DFT (r2SCAN) predicts that WMnB (Pnma) has a local magnetic moment on W of -0.06 μ_B, a local magnetic moment on Mn of 1.92 μ_B and a local magnetic moment on B of -0.06 μ_B.
r²SCAN+U predicts that KCr₂ThO₈ (C2) has a local magnetic moment on Cr of 0.42 μ_B.